Calculated properties

compound & symmetry & functional & remark & result \\
\hline
Na$_5$Ho$_4$Si$_4$O$_{16}$F & I$\bar{4}$ & r2SCAN & - & shear modulus μ 57.2 GPa; modulus of elasticity in tension 148 GPa; Poisson's ratio ν 0.30; ρ$_{calc}$ 5.43 g cm⁻³; hydrostatic bulk modulus 121 GPa; universal elastic anisotropy (A$_{U}$) 0.13 \\
AlNb$_{3}$O$_{24}$P$_{6}$ & R3, #146 & r2SCAN & - & d$_{NN}$(P–O) 1.48 angstrom; d$_{NN}$(Al–O) 1.87 angstrom; d$_{NN}$(Nb–O) 1.94 angstrom \\
C$_{3}$S$_{6}$Ta$_{6}$Ti & C2/m, #12 & r2SCAN & - & Ti 3d orbital occupancy per atom 2.8; E$_{F}$-referenced center of mass of the occupied Ti 3d partial DOS -2.39 eV; Ta 5d orbital occupancy per atom 3.8; C 2p orbital occupancy per atom 3.4; E$_{F}$-referenced center of mass of the occupied C 2p partial DOS -5.24 eV; S 3p orbital occupancy per atom 4.5 \\
CrV2O7 & Pa-3 & r²SCAN+U & - & net magnetic moment μ 0.20 μB per atom \\
magnesium gallium tin nitride (MgGa$_{2}$SnN$_{4}$) & I-42m, #121 & r2SCAN & - & density-of-states mass of conduction electrons 0.16 m_e; effective conduction band density of states (300 K) 1.7e+18 cm⁻³; energy of the next conduction band above the lowest one 1.92 eV; hole effective mass m$_{p}$* 1.2 m_e; hole DOS mass m$_{dh}$ 2.9 m_e; N$_{V}$ (300 K) 1.2e+20 cm⁻³ \\
Ba4PuCl10 & I4/m & r²SCAN+rVV10 shifted to the HSE06 gap & - & refractive index perpendicular to the c axis at 589 nm 1.93; RI at 589 nm (along c) 1.94 \\
zirconium manganese germanide (Zr$_{4}$Mn$_{7}$Ge$_{6}$) & Im-3m, #229 & r2SCAN & - & average Bader volume per Zr atom 14.7 Å3; average Bader volume per Mn atom 13.5 Å3; average Bader volume per Ge atom 19.7 Å3 \\
ruthenium iridium copper silicide (RuIrCuSi) & F-43m, #216 & r2SCAN & metallic, and in good metals electrons carry most of the heat & ratio of bulk to shear moduli (K/G) 2.39; longitudinal speed of sound 5.83 km s⁻¹; transverse sound velocity 3.02 km s⁻¹; average acoustic velocity 3.38 km s⁻¹; characteristic Debye temperature Θ 433 K; minimum lattice thermal conductivity κ$_{min}$ 1.2 W/m·K \\
potassium sodium gold phosphide (KNaAuP) & P2$_{1}$/m, #11 & r²SCAN+rVV10 & - & formation energy -0.54 eV atom⁻¹ \\
rubidium potassium titanium chloride (Rb$_{2}$KTiCl$_{6}$) & Immm, #71 & r²SCAN+U+rVV10 & - & m$_{h}$* along c 4.5 m_e; a-axis hole effective mass 5.6 m_e; m$_{h}$* along b 9.5 m_e \\
Sr$_{3}$Pt$_{3}$Al$_{2}$ intermetallic & Pnma, #62 & r2SCAN & - & d$_{NN}$(Pt–Al) 2.48 angstrom; d$_{NN}$(Sr–Pt) 2.99 angstrom \\
MnAuZn$_{2}$ intermetallic & F-43m, #216 & r2SCAN & - & magnitude of the spin contribution to the manganese magnetic moment in the presence of SOC 3.94 μ_B; net spin moment with SOC 3.92 μB per formula unit \\
lanthanum nickel silicide (La$_{2}$NiSi$_{2}$) & C2/m, #12 & r2SCAN & - & elastic constant C$_{44}$ 48.9 GPa; elastic constant C$_{55}$ 42.1 GPa; elastic constant C$_{66}$ 33.9 GPa; elastic constant C$_{15}$ -6.4 GPa; elastic constant C$_{25}$ -3.4 GPa; elastic constant C$_{35}$ -20.7 GPa \\
KAgYBr5 & C2/c & r²SCAN+rVV10 & - & average electron effective mass 0.80 m_e \\
CaMg2WN4 & Pmn21 & r2SCAN & - & hydrostatic bulk modulus 113 GPa \\
HfAuGe2 & P4/nmm & r2SCAN & - & ρλ along the worst axis 16.6 ×10⁻¹⁶ Ω m² \\